hybrid DFT (HSE06) predicts that the point defect $\mathrm{Hf_{Pd}}^{0}$ in tetragonal HfPd$_2$In [P4/mmm] (periodic cell with 32 atoms) has a density of states within about 0.4 eV of the Fermi level of 0.391 states/eV per atom. DFT (r2SCAN) gives a neutral Mg vacancy (site 1 of 2) in Mg4Pt5Cu [P4/mmm] (40-atom cell) (remark: doubtful) a density of states within about 0.4 eV of the Fermi level of 0.274 states/eV per atom. hybrid DFT (HSE06) gives the point defect $\mathrm{Ta_{V}}$ (9-fold site) in tetragonal V$_3$Al [P4/mmm] (Ta doping level: 4.17%) a density of states within about 0.4 eV of the Fermi level of 0.531 states/eV per atom. HSEsol gives tetragonal Ni$_5$Pt$_3$Si$_4$ [I$\bar{4}$2m] a density of states within about 0.4 eV of the Fermi level of 0.270 states/eV per atom and an energy of mixing from Pt2Si and Ni2Si in the I4/mmm structure of -29.35 meV/atom.